{"compound": "clean (0001) surface of ruthenium", "system": "surface Ru atom (bonded to 9 Ru, and to F of the adsorbate; level with the adsorbate-free surface's top heavy atom; one of 4 alike) beside intact adsorbed WF6, areal coverage of 0.99 per square nanometer", "method": "RPBE ΔSCF on r2SCAN+rVV10 geometries", "remark": "its lab check passed, but had no case like this", "Ru 3d5/2 core-level binding energy relative to EF (calibrated against one experimental peak) [eV]": 279.78, "Ru 3d5/2 relative binding energy (substrate line set to zero) [eV]": -0.22}